Computed values

[PBE+D3(BJ)] S1 Se2 V2 (space group No. 164), at p = 2 GPa (remark: doubtful: the run may have ended in a false, metastable or unconverged electronic or spin state): a-axis lattice constant = 3.467 Å, cell length c = 9.776 Å, density = 4.762 g/cm³, mean distance to the closest neighbouring atom = 2.262 Å, shortest S–X distance (X in the first shell) = 2.157 Å, maximum first-shell S–neighbour separation r_max = 2.157 Å
[r²SCAN+rVV10] ordered TiTa0.5Nb0.5Si4 (space group No. 8): density of states within about 0.4 eV of the Fermi energy = 0.364 states/eV per atom
[PBE] O6 Si2 Sn1 (space group No. 5), under uniaxial strain of -1% in the [100] direction: maximum first-shell Si–neighbour separation r_max = 1.641 Å, average Poisson strain = 0.253 %
[GFN1-xTB (tight binding)] Al1 Ga2 In3 P6 (space group No. 8): average volume per atom = 24 Å^3/atom